Task: estimate the HSE result for a Sr–H defect pair (Sr_Hf–H_i) in monoclinic hafnia (q = 0, S = 1/2, approximately C1 symmetry) (remark: this charge is never the stable one).
Answer: net spin on all the H atoms 0.00 electrons, net spin on all the Hf atoms -0.03 electrons, net spin on all the O atoms 1.01 electrons and net spin on all the Sr atoms 0.02 electrons